[optB88-vdW] Zr₂CuPdAl₂ (C2/m) (remark: doubtful: it includes the strain energy of another functional's geometry): ΔH_mix relative to ZrCuAl (Imma) and ZrPdAl (Imma) = 0.474 meV/atom